ordered Ba0.5Ca0.5NbO3 in Amm2, neutral O monovacancy (6-fold site), 30-atom cell, from the pure elements
functional: SevenNet-l3i5 (machine-learned potential)
formation energy: 5.96 eV

beta-silicon nitride, neutral N monovacancy (site 1 of 2), 28-atom cell, N-rich
functional: PBE+D3(BJ)
remark: doubtful: it includes the strain energy of another functional's geometry
formation energy: 5.87 eV

SnSiO4 in P-421m, neutral Sn vacancy, 24-atom cell, from the pure elements
functional: PBE
formation energy: 9.39 eV

ordered NbWS3.5Se0.5 in Pm, neutral S monovacancy (site 7 of 7), 24-atom cell, from the pure elements
functional: PET-MAD-S 1.6 (machine-learned potential)
remark: doubtful: it includes the strain energy of another functional's geometry
formation energy: 3.52 eV